{"formula": "4H-SiC", "sg": "P63mc", "case": "Ga on Si's site next to Ga on Si's site, in its lowest form at each charge", "xc": "DD-r2SCAN", "remark": "the spin is unsure; not checked against measurements", "relaxation volume of the defect with charge 0 [Å³]": 8.3, "formation energy sensitivity to equibiaxial tensile strain in the (001) plane for the defect with charge 0, ∂E_form/∂ε [meV/%]": -142, "lowest slope of formation energy vs. tensile strain among defect orientations, uniaxial stress along [100], charge 0 [meV/%]": -116, "dE_f/dε for uniaxial stress ∥ [100] (ε > 0 in tension, q = 0, max. over orientations) [meV/%]": 62}
{"formula": "cubic ZnS", "case": "H-Na pair (H(i)–Na(Zn)), in its lowest form at each charge", "xc": "DD-r2SCAN", "remark": "not checked against measurements", "relaxation volume of the defect with charge 0 [Å³]": 15.3, "formation energy sensitivity to equibiaxial tensile strain in the (001) plane for the defect with charge 0, ∂E_form/∂ε [meV/%]": -61, "lowest slope of formation energy vs. tensile strain among defect orientations, uniaxial stress along [110], charge 0 [meV/%]": -51, "dE_f/dε for uniaxial stress ∥ [110] (ε > 0 in tension, q = 0, max. over orientations) [meV/%]": -12}
{"formula": "α-Al2O3", "case": "Ag at an interstitial site (Ag(i)), in its lowest form at each charge", "xc": "hybrid DFT (HSE06)", "remark": "not checked against measurements", "relaxation volume in charge state +2 with the Fermi level at the valence band maximum [Å³]": 19.1, "relaxation volume (charge state +2, electron reservoir at the CBM) [Å³]": 35.5}
{"formula": "m-HfO2", "case": "Ta-S pair (Ta(Hf)–S(O)), in its lowest form at each charge", "xc": "hybrid DFT (HSE06)", "remark": "not checked against measurements", "relaxation volume of the defect with charge 0 [Å³]": 2.7}
{"formula": "GaAs (gallium arsenide)", "case": "Sn-O pair (Sn(Ga)–O(As)), in its lowest form at each charge", "xc": "DFT (r2SCAN)", "remark": "the pair may not be bound", "relaxation volume in charge state +2 with the Fermi level at the valence band maximum [Å³]": 0.8, "relaxation volume (charge state +2, electron reservoir at the CBM) [Å³]": 36.3, "lowest (most negative or least positive) strain derivative of the formation energy among defect orientations, (001) biaxial tension, charge state +2, Fermi level at the valence band maximum [meV/%]": -7, "max. slope of formation energy vs. (001) biaxial tensile strain across orientational variants of the defect, q = +2, EF = VBM [meV/%]": 2, "strain sensitivity of the defect formation energy under [110] uniaxial tensile stress, signed minimum over orientations (q = +2, Fermi level at VBM) [meV/%]": -37, "formation energy change per unit tensile strain under [110] uniaxial stress, highest value over orientations, q = +2, EF at the valence band maximum [meV/%]": 35}
{"formula": "Ti2AlN (titanium aluminum nitride)", "sg": "#194", "case": "diffusion of interstitial O, at the highest saddle for diffusion in three dimensions, O next to 6 Ti, host N displaced off the lattice sites", "xc": "DFT (r2SCAN)", "remark": "rough, from a coarse k-mesh", "Ω_rel [Å³]": 7.6}
{"formula": "TiTaN2", "sg": "I41/amd", "case": "interstitial F, most stable site, F next to 1 Ti and 2 Ta and 4 N, host N displaced off the lattice sites", "xc": "DFT (r2SCAN)", "remark": "the real crystal is probably full of vacancies, unlike this ideal one; rough, from a coarse k-mesh", "Ω_rel [Å³]": 15.3}
{"formula": "bromellite (BeO)", "case": "Cr at an interstitial site (Cr(i)), in the lowest form on its migration path", "xc": "hybrid DFT (HSE06)", "remark": "not checked against measurements", "relaxation volume of the defect with charge 0 [Å³]": 21.1}
{"formula": "α-quartz GeO2", "case": "P-N pair (P(Ge)–N(O)), in its lowest form at each charge", "xc": "DD-r2SCAN", "remark": "not checked against measurements", "relaxation volume of the defect with charge 0 [Å³]": -8.2, "formation energy sensitivity to equibiaxial tensile strain in the (001) plane for the defect with charge 0, ∂E_form/∂ε [meV/%]": 20, "lowest slope of formation energy vs. tensile strain among defect orientations, uniaxial stress along [100], charge 0 [meV/%]": -6, "dE_f/dε for uniaxial stress ∥ [100] (ε > 0 in tension, q = 0, max. over orientations) [meV/%]": 21}
{"formula": "InP (indium phosphide)", "case": "In-on-P antisite defect (In(P)), in its lowest form at each charge", "xc": "DFT (r2SCAN)", "remark": "the spin is unsure", "relaxation volume of the defect with charge 0 [Å³]": 18.8, "(dE_f/dε_∥)_min over orientations, (001) biaxial strain, tension positive, q = 0 [meV/%]": -97, "max. slope of formation energy vs. (001) biaxial tensile strain across orientational variants of the defect, charge 0 [meV/%]": -61, "lowest slope of formation energy vs. tensile strain among defect orientations, uniaxial stress along [110], charge 0 [meV/%]": -77, "dE_f/dε for uniaxial stress ∥ [110] (ε > 0 in tension, q = 0, max. over orientations) [meV/%]": -19}
{"formula": "MoSi2 (molybdenum silicide)", "sg": "#139", "case": "diffusion of interstitial S, at the highest saddle for diffusion within the (001) plane, S next to 2 Si and 3 Mo, host Si displaced off the lattice sites", "xc": "DFT (r2SCAN)", "remark": "rough, from a coarse k-mesh", "Ω_rel [Å³]": 24.5}
{"formula": "zinc-blende ZnSe", "sg": "F-43m", "case": "Li on Zn's site, in its lowest form at each charge", "xc": "DD-r2SCAN", "remark": "not checked against measurements", "relaxation volume in charge state -1 with the Fermi level at the valence band maximum [Å³]": -0.9, "relaxation volume (charge state -1, electron reservoir at the CBM) [Å³]": -12.1, "dΔE_f/dε for (001) in-plane biaxial strain (positive in tension), q = -1, εF = 0 at the VBM [meV/%]": 3, "∂E_form/∂ε for [110] uniaxial loading with free lateral relaxation, tensile strain positive, charge -1, Fermi energy at the VBM [meV/%]": 2}
{"formula": "monoclinic ZrO2", "case": "vacancy-Sc pair (V(O)–Sc(Zr)), in its lowest form at each charge", "xc": "hybrid DFT (HSE06)", "remark": "not checked against measurements", "relaxation volume of the defect with charge 0 [Å³]": -1.8}
{"formula": "hexagonal La2O3", "sg": "#164", "case": "N-Al pair (N(O)–Al(La)), in its lowest form at each charge", "xc": "DD-r2SCAN", "remark": "not checked against measurements", "relaxation volume in charge state +2 with the Fermi level at the valence band maximum [Å³]": -0.8, "relaxation volume (charge state +2, electron reservoir at the CBM) [Å³]": 0.2}
{"formula": "TaSi2 (tantalum silicide)", "sg": "#180", "case": "diffusion of interstitial P, on the way P takes a site of Si and pushes that atom out, at the highest saddle for diffusion in three dimensions, P next to 4 Si and 3 Ta, host Si displaced off the lattice sites", "xc": "DFT (r2SCAN)", "remark": "rough, from a coarse k-mesh", "Ω_rel [Å³]": 15.4}
{"formula": "cuprite (Cu2O)", "case": "vacancy-Cl pair (V(O)–Cl(O)), in its lowest form at each charge", "xc": "hybrid DFT (HSE06)", "remark": "not checked against measurements", "relaxation volume of the defect with charge 0 [Å³]": -7.3}